DFT results

Crystal	Space group	Case	Method	Remark	Result
(101̄4) TaScC₂ surface	#166	-	r2SCAN meta-GGA	-	specific surface energy 1.6 J/m2
SnPbSeS	#8	-	vdW-DF3-opt2	-	average volume per atom 26 Å³ per atom
CoY	#62	-	r2SCAN meta-GGA	-	density ρ 5.85 g/cm3; energy relative to competing phases 24 meV per atom; energy of cohesion 4.52 eV atom⁻¹; density of states at the Fermi level 0.57 per eV per atom
PdK₂Si₅S₁₂	#12	-	r2SCAN meta-GGA	-	density ρ 2.10 g/cm3; energy relative to competing phases 46 meV per atom; energy of cohesion 4.10 eV atom⁻¹
LiGeSi2As3	C2/m	-	HSE06 hybrid DFT	-	computed band-gap energy 1.6 eV
ZrWCo4	F-43m	(210) surface	r2SCAN meta-GGA	-	specific surface energy 2.7 J/m2
Ta3VO	Cm	-	r2SCAN meta-GGA	-	incompressibility 220 GPa
OsW₂N	#194	-	r2SCAN meta-GGA	-	net spin moment 0.0 μB/atom
Ag₁₈Ba₃Cs₂	#166	-	r2SCAN+rVV10	-	ΔE_f -0.1 eV atom⁻¹
(010) CdMgAgTlSe₄ surface	#17	-	r2SCAN meta-GGA	-	specific surface energy 0.3 J/m2
(261̄) ZnV₄Si₇ surface	#15	-	r2SCAN meta-GGA	-	specific surface energy 1.9 J/m2
Zn₃Ca₃Te₂O₁₂ garnet	-	-	r2SCAN meta-GGA	-	optical dielectric constant calculated with r2SCAN 3.63
Nb₃CuO₈	#63	-	r2SCAN meta-GGA	-	incompressibility 49 GPa
Li₂Ca(CO₃)₂·2H₂O	#14	-	r2SCAN+rVV10	-	average volume per atom 9 Å³ per atom
α-silver metavanadate	-	-	G0W0 with spin-orbit coupling	-	computed band-gap energy 3.3 eV
AuIn3As2Te2	P-4m2	face: (0 0 1)	r2SCAN meta-GGA	-	area fraction of the dominant facet family in the Wulff shape 90 %; elongation of the equilibrium morphology 1; relative area of the {001} form in the equilibrium morphology 90 %
Sn₂Ta₇NaC₆	#187	-	r2SCAN meta-GGA	-	average volume per atom 14 Å³ per atom
Rh₂CuTe₄	#227	-	r2SCAN+rVV10	-	density ρ 7.84 g/cm3; energy relative to competing phases 18 meV per atom; energy of cohesion 4.08 eV atom⁻¹; density of states at the Fermi level 0.45 per eV per atom
lithium oxide	#225	-	r2SCAN meta-GGA	-	dimensionless Fröhlich parameter α (electrons) 1.98; Fröhlich polaron binding energy for electrons 185.1 meV; electron large-polaron effective mass 0.767 mₑ; dimensionless Fröhlich parameter α (holes) 4.24; hole Fröhlich polaron binding energy E_pol 410.2 meV; phonon-renormalized hole mass (Fröhlich polaron) 8.129 mₑ
ordered Rb₀.₅Na₀.₅YO₂	#194	-	r2SCAN meta-GGA	-	average volume per atom 15 Å³ per atom
HfMgN₂	#141	H in an interstitial position	r2SCAN meta-GGA	may include the filling of a band	binding energy for single-H insertion -1.65 eV
Zr₆U₃C₇N₂	#162	-	r2SCAN meta-GGA	-	largest atomic magnetic moment 1.29 μB; magnetization 0.00 T; Fermi-level spin polarization magnitude 0.00 %; energy gain of the FM state over the most stable alternative spin configuration -7.7 meV per magnetic atom
Gd2Zr2O7	Cc	-	r2SCAN meta-GGA	-	largest atomic magnetic moment 6.85 μB; magnetization 0.00 T; energy gain of the FM state over the most stable alternative spin configuration -3 meV per magnetic atom
VAgF₆	#14	-	r2SCAN meta-GGA	-	ΔE_f -2.6 eV atom⁻¹